Computed values

| compound | symmetry | functional | photon energy at which the direct absorption coefficient reaches 1 μm⁻¹ [eV] | theoretical excess of the optical onset over the energy gap [eV] | photon energy at which the direct absorption coefficient reaches 10 μm⁻¹ [eV] | optical absorption coefficient for vertical transitions at a wavelength of 589 nm [per μm] | theoretical maximum power conversion efficiency of a 0.5 μm thick solar cell from direct absorption [%] |
|---|---|---|---|---|---|---|---|
| C12H8CuI2N2O4 | P21/c | r²SCAN+rVV10 shifted to the HSE06 gap | 3.69 | 0.33 | 4.22 | 0.00 | 0.5 |
| C12H10Mn2N4O10 | P21/c, No. 14 | r²SCAN+rVV10 shifted to the HSE06 gap | 3.17 | 0.01 | 4.76 | 0.00 | 2.7 |
| BaW2TeO9 | P21, No. 4 | r²SCAN shifted to the HSE06 gap | 4.77 | 0.14 | 4.83 | 0.00 | 0.0 |
| C4H14F2N2O10P2U2 | P-1, No. 2 | r²SCAN+rVV10 shifted to the HSE06 gap | 4.59 | 0.11 | 4.72 | 0.00 | 0.0 |
| C11H15N3O3 | P-1, No. 2 | r²SCAN+rVV10 shifted to the HSE06 gap | 3.87 | 0.08 | 4.10 | 0.00 | 0.2 |
| Ag2PbHgCl6 | R3, No. 146 | r²SCAN+rVV10 shifted to the HSE06 gap | 3.28 | 0.28 | 3.84 | 0.00 | 2.1 |
| Cu2MgSi4O12 | P-1, No. 2 | r²SCAN shifted to the HSE06 gap | 2.78 | 0.16 | 3.01 | 0.00 | 7.0 |
| K2Rh2SnO6 | C2/m, No. 12 | r²SCAN shifted to the HSE06 gap | 3.85 | 0.13 | 4.34 | 0.00 | 0.2 |